First-principles data

diffusion of the interstitial F along the Σ9 (221)[1-10] symmetric tilt grain boundary in CsCl-type NiAl; RPBE (remark: not checked against measurements); energy of the defect at the boundary minus that of the same defect in bulk NiAl: -2.12 eV
OsAl [Pm-3m, no. 221], vacancy-assisted Ga migration, on Al's site, paired with a vacancy of Al; optB86b-vdW on r²SCAN geometries (remark: the same calculation in r2SCAN missed its lab check; an upper bound); Q at fixed vacancy concentration: 3.41 eV
unsaturated bond on a Ga atom bonded to three N atoms, close to the interface of SiO$_2$ on the polar faces of GaN, 0.7 Å into the GaN from interface 1, the Ga face, (0001), of GaN against SiO2, total charge 0, reaction: among the atoms of Ga-H + H2O, a step that breaks Ga-H and O-H and forms Ga-O, Ga-H and H-H; HSE06 (remark: one path at one site in one model; not checked against measurements); reaction energy ΔE$_r$ (E$_{FS}$ − E$_{IS}$): 1.01 eV
bare Rh(111), band of the antisymmetric C-H stretch of CH3 bonded to N (2 modes per cell) at the reacting site after the step SiMe3(NMe2) → SiMe3* + NMe2*, 1.0 nm² cell; r²SCAN+rVV10 (remark: not checked against measurements; the product may have lower forms); infrared intensity per cell for polarization perpendicular to the surface: 0.6 km/mol
w-Al$_{0.67}$Sc$_{0.33}$N(0001) capacitor (Mo(110) electrodes, shorted, V = 0), 8 cation planes thick, ordered alloy with zigzag chains of the rarer cation, bcc Mo strained to fit the film, abrupt single-domain model, with 1/3 H added for each outermost cation at its top interface, polarized toward the top interface; LDA on r²SCAN+rVV10 geometries (remark: not checked against measurements); Δ(E$_{CBM}$ − E$_F$) at the top interface relative to the stoichiometric termination: -0.02 eV
reaction HfCp2Cl* → HfCpCl* + (Cp)* on Si-terminated HfSi(210) (axes b < c < a); harmonic transition-state theory on rev-vdW-DF2 (remark: this method missed its lab check on barriers); log10 of the forward rate constant in s⁻¹ at 200 °C: 9.1; log10 of the forward rate constant in s⁻¹ at 300 °C: 9.8; log10 of the forward rate constant in s⁻¹ at 400 °C: 10.3; base-10 logarithm of the per-site reverse rate constant in s⁻¹ at 300 °C and unit coverages: 5.7
rhombohedral LaAlO3 [R-3c], interstitial Au, in the growth that favours it most, with chemical potentials relative to the elements of 0 eV for Au; r²SCAN with HSE06 band edges (remark: a lower state may be missing; not checked against measurements); formation energy at the VBM for charge state +2: 4.56 eV; formation energy at the VBM for charge state +1: 6.75 eV; formation energy at the VBM for charge state 0: 11.05 eV; defect formation enthalpy with the Fermi energy at midgap: 9.41 eV
interstitial hydrogen in amorphous indium aluminum zinc oxide (In:Al:Zn = 3:1:2), 154-atom sample no. 3, Fermi level at the conduction band minimum, against ½H2; r2SCAN (remark: a learned potential made the glass; not checked against measurements; the trap may ionise in a larger cell); defect formation energy at the lowest-energy site (q = -1, OH beside two trapped electrons): 0.48 eV
the reaction ZrCp2Cl2* + AlH2* → ZrCp2Cl* + AlH2Cl* on Al-terminated D023-ZrAl3(110); optB88-vdW//rev-vdW-DF2 (remark: this method puts whole depositions too far uphill); reaction energy at infinite separation of the adsorbed species: -0.67 eV
h-BN monolayer, free-standing, with a 21.8° tilt grain boundary of 5- and 7-membered rings with like-atom N-N bonds, and one Hf atom; HSE06+rVV10 on r²SCAN+rVV10 geometries (remark: the same calculation in r2SCAN+rVV10 missed its lab check); E$_{ads}$ at the most favorable site, referenced to the isolated atom, positive for binding: 4.27 eV; relative energy of the deepest site (zero: adatom on pristine sheet): -3.50 eV
NiCl* → Ni* + Cl* on Si-terminated NiSi$_2$(111) with 15.6 Ni/nm² preadsorbed, 1.15 nm² cell; optB88-vdW//rev-vdW-DF2 (remark: the same calculation in rev-vdW-DF2 missed its lab check on clean surfaces' barriers; the saddle has no imaginary mode on a rigid slab); activation energy (E$_a$) relative to the adsorbed reactant state: 0.73 eV; E$_{TS}$ − E(separately adsorbed products): 0.10 eV
amorphous Ga2O3, Ga atom (bonded to 5 O; 3.73 Å from the defect) at an O vacancy (charge +2; the missing O was bonded to 3 Ga; nearest metals Ga at 2.4 Å, Ga at 2.5 Å, Ga at 2.7 Å, Ga at 3.1 Å and Ga at 3.7 Å); r2SCAN (remark: not checked against measurements; a learned potential made the glass; includes a lasting rearrangement of the glass; without the cell's charged background, about 0.2 eV higher per unit of positive charge; with the core hole its sign may differ); initial-state Ga 1s core-level binding energy shift relative to the Ga average in the defect-free film: 0.45 eV; defect-induced initial-state shift in the Ga 1s binding energy of the same atom: 0.28 eV
amorphous mixed oxide of indium, gallium and zinc in the atomic proportions 2:1:1, O atom (neighbours In at 2.07 Å (which has 5 O), In at 2.23 Å (6 O), In at 2.27 Å (6 O), In at 2.39 Å (5 O); 2.26 Å from the defect) at an O vacancy (charge +2; the missing O was bonded to 3 In and 1 Ga; nearest metals In at 2.2 Å, In at 2.3 Å, Ga at 2.4 Å, In at 2.5 Å and In at 3.3 Å); r²SCAN with a full core hole (remark: such values missed their lab check; a learned potential made the glass); change in oxygen K-edge X-ray absorption onset energy from that of the same atom without the defect: 0.10 eV; shift of the intensity-weighted mean energy of the O K-edge absorption vs. the same atom with the defect absent: -0.51 eV
AlN(10-10) surface with each top-layer Al capped by one NH$_2$ and each top-layer N by one H, band of the free N-H stretch of hydrogen-bonded NH2 bonded to Al (one mode per cell) at the reacting site before the step N-H* + N-Hf(NH2)3* → (N)2Hf(NH2)2* + NH3 (earlier: HfCl4 binds at N-H and loses Cl as HCl, then NH3 replaces the grafted group's Cl with NH2, releasing HCl (three times)), 0.9 nm² cell; PBEsol (remark: not checked against measurements; another conformer than in r2SCAN+rVV10; rough, from few k-points); IR intensity per cell summed over both in-plane directions: 40 km/mol
bilayer of GaSe-type GaInTe2 (Te-Ga-In-Te from the bottom) on GaSe-type GaInTe2 (Te-In-Ga-Te from the bottom) in AbbA BccB stacking, sites lettered from the bottom, anions in capitals; rev-vdW-DF2 (remark: not checked against measurements); vacuum-aligned VBM (upper-side vacuum): -5.229 eV; energy of the conduction band bottom with the top-side vacuum level set to zero: -4.464 eV
(101) surface of α-cristobalite SiO$_2$ with 4.9 Q³ silanols/nm², band of the O-H stretch of weakly hydrogen-bonded OH bonded to Si (the lower in wavenumber of 2 such; 2 modes per cell) at the reacting site before the step O-H* + HfCl4 → O-HfCl3* + HCl, 1.6 nm² cell; r²SCAN+rVV10 (remark: such values missed their lab check in r2SCAN+rVV10); intensity-weighted ⟨ν̃_harm⟩: 3696 cm^-1; ω$_{harm}$ (D in place of H): 2692 cm^-1
substrate-free HfO$_2$ film with a thickness of 6 cation layers, cut parallel to the (010) plane of the polar Pca21 crystal, polar axis c, 1×2 cell, bare; r²SCAN+rVV10 (remark: not checked against measurements; it may have no barrier to the lower form; only metastable); surface energy (mean of both faces): 2.33 J m-2; E − E(bulk monoclinic P21/c): 682.8 meV per cation; ΔE above the lowest-energy configuration found for the same film: 82 meV per cation; magnitude of the vacuum-level step across the film: 0.00 eV
the aqueous cleavage of the Si-O bond of Si(OH)F2-OSiH3 (a cluster model of SiO2) by acid hydrolysis with H3O⁺, 6 further explicit waters, etchant at 1 mol/L, associative path; ωB97M-V/SMD//B3LYP-D4 (remark: this method missed its lab check; in ωB97M-V/SMD it lies below a neighboring minimum, so is no barrier from that side; probably too high, as the hydronium must stay beside the bond); TS4 Gibbs energy ΔG referenced to the separate reactants at 25 °C (Si–O bond rupture): 54.8 kJ/mol
interstitial H near the interface of amorphous HfO2 on monolayer WSe2, 5.3 Å into the amorphous HfO2 from interface 1, bonded to 1 O at charge +1, bonded to 3 Hf at charge -1; HSE06+D3(BJ) (remark: one site in one model); net spin magnetic moment in charge state 0: 1 Bohr magnetons; nearest-neighbour distance of the H atom (H–Hf), q = 0: 2.458 Å; IAO atomic charge of H for the defect in charge state 0: 0.01 e; largest atomic Hirshfeld spin population, on H, charge state 0: 0.47 Bohr magnetons
amorphous GaZnO_x (Ga/Zn = 1/1), nearest metal to an H on metal at an O vacancy holding one H (charge -1; with two electrons trapped on metals); LAK on r²SCAN geometries (remark: such values missed their lab check; a learned potential made the glass; some sites may ionize in a larger cell; some sites include a lasting rearrangement of the glass); magnitude of the ⁷¹Ga quadrupole coupling constant C_Q, averaged over 11 sites where the metal is Ga: 17.9 MHz; smallest magnitude of the ⁷¹Ga quadrupole coupling constant C_Q over 11 sites where the metal is Ga: 9.1 MHz; magnitude of the strongest ⁷¹Ga NMR quadrupolar coupling C_Q among 11 such Ga sites: 30.0 MHz; 1σ spread of the ⁷¹Ga NQCC (C_Q, absolute value) across 11 Ga-occupied sites: 5.6 MHz
bare α-Al2O3(0001), reaction SiH4 → SiH3* + H* (dissociative adsorption), 1.37 nm² cell; rev-vdW-DF2//r²SCAN+rVV10 (remark: not checked against measurements); ΔE$_{ads}$ of the pre-reaction complex (negative when bound): -0.51 eV; energy of reaction from the separated reactants to the product, minimized over the sites tried: -1.02 eV
C at the coincidence interface of Ir(111) with N-terminated TiN(111), one solute atom per 1.02 nm², matched at 16:13 surface cells, rotated by 13.9°, TiN strained by 0.8% and 0.8%; PBEsol (remark: the same calculation in r2SCAN missed its lab check; an idealized interface, with no sites tried inside the TiN); free-surface minus interface segregation energy per solute atom (Rice-Wang, negative = embrittling), with the solute on the Ir fracture surface: -0.50 eV
Si(001)-(2×1):H at an in-plane strain of +3.0%, neutral Bi atom on Si's site, 2.51 nm² cell; r²SCAN+rVV10; average bond length between a Bi atom in the sixth atomic layer and its host neighbors: 2.65 Å; average Bi bond length to host neighbours, layer 9: 2.65 Å; average Bi bond length to host neighbours in the surface layer, that site's H removed: 2.73 Å
Ta-site Sb in amorphous Ru$_{37}$Ta$_{37}$N$_{26}$, mean over sites; RPBE on r²SCAN geometries (remark: not checked against measurements; a learned potential made the glass; some hops differ from the host atom's; only 2 sites gave a value; sites were chosen for an easy hop of the host's atom); impurity–vacancy binding energy with a neighboring V_Ta (positive values mean attraction): 0.39 eV
rutile TiO$_2$ [P4$_2$/mnm, no. 136], Mn incorporated on the Ti sublattice, charge -2, spin 5/2, about D2h symmetry; HSE06; sum of Mn atomic spin populations: 4.51 electrons; sum of O atomic spin populations: 0.22 electrons; sum of Ti atomic spin populations: 0.27 electrons
bare TiN(100), surface Ti atom (bonded to 5 N, and to Si of the adsorbate; 0.1 Å below the adsorbate-free surface's top heavy atom; one of 2 alike) beside the adsorbed product of the step SiCl3* → SiCl2* + Cl* (earlier: Si2Cl6 dissociates at its bond to SiCl3; SiCl3 = trichlorosilyl), coverage 0.86 per nm²; r²SCAN on r²SCAN+rVV10 geometries (remark: the program warned about the relaxation's electronic state; the product may have lower forms); Ti Bader charge (ground state): 1.76 e; Bader atomic charge q(Ti) in the core-hole final state, hole charge counted: 1.38 e; range of initial-state Ti 2p3/2 core-level shifts among like atoms (max − min): 0.10 eV
CH$_3$ on Si(111) terminated by one H atom per surface Si atom, coverage 0.87 per nm², intact; r²SCAN+rVV10 (remark: at best metastable, as a reacted form is lower in r2SCAN+rVV10; a bond of the surface opens); shortest C(adsorbate)-Si(surface) bond length: 1.89 Å; largest change in carbon-hydrogen bond length on adsorption: 0.015 Å
RhAl [Pm-3m, no. 221], vacancy-mediated Al self-diffusion, self-diffusion, rich limits set by the pure elements or spontaneous vacancies, ignoring other compounds; PBEsol on r²SCAN geometries (remark: the same calculation in r2SCAN missed its lab check; diffusion in real samples may be far faster); activation energy of diffusion with equilibrium vacancies, Rh-rich: 2.16 eV; activation energy of diffusion with equilibrium vacancies, Al-rich: 4.10 eV
W_Cu at the θ-CuAl$_2$(001)/TiN(001) CSL interface with Al termination of the θ-CuAl$_2$, one solute atom per 0.72 nm², matched at 1:4 surface cells, rotated by 0°, TiN strained by 0.3% and 0.3%; r2SCAN (remark: this method missed its lab check; an idealized interface, with no sites tried inside the TiN; may depend strongly on the coverage); change in ideal work of separation per segregant atom, Rice-Wang thermodynamic model, segregant on the CuAl$_2$ fracture surface (negative if embrittling): 0.55 eV; areal change in work of separation caused by the solute (negative if embrittling), solute on the CuAl$_2$ fracture surface: 0.12 J m-2
the reaction HI* → H* + I* on Ru(0001) precovered with 2.9 tmm per nm², 1.02 nm² cell, tmm: trimethylenemethane; harmonic transition-state theory on r²SCAN+rVV10//rev-vdW-DF2 (remark: the same calculation in rev-vdW-DF2 missed its lab check on clean surfaces' barriers); log10 of the forward rate constant in s⁻¹ at 200 °C: 10.9; log10 of the forward rate constant in s⁻¹ at 300 °C: 11.0; log10 of the forward rate constant in s⁻¹ at 400 °C: 11.1; base-10 logarithm of the per-site reverse rate constant in s⁻¹ at 300 °C and unit coverages: -10.5
combined attack of HF and H$_3$O⁺ on a Sc(OH)F(H$_2$O)-NHSc(OH)$_2$(H$_2$O) cluster representing ScN with Sc–N bond rupture in aqueous medium, 3 further explicit waters, etchant at 1 mol/L, its parts already together, a path on which the metal first binds the new group; ωB97M-V/C-PCM//B3LYP-D4 (remark: this method missed its lab check; the metal has fewer neighbors than in many solids, so may react far more easily than its film; the metal may hold too few waters; ωB97M-V's barriers on metals are below measured ones; forms with a further bridge, which can be much lower, were left out); Gibbs energy of activation at 25 °C taken as the largest increase from the reactants or any preceding minimum: 66.0 kJ/mol; base-10 logarithm of the per-bond Eyring rate in s⁻¹ at 25 °C and a pre-associated etchant concentration of 1 mol L⁻¹: 1.2
product complex of the gas-phase abstraction TaH3Cp2 + F → TaH2Cp2 + HF, doublet; r²SCAN-D4//ωB97X-D3(BJ) (remark: not checked against measurements; strong spin-orbit coupling is left out); enthalpy at 298 K with respect to the infinitely separated reactants: -338.1 kJ/mol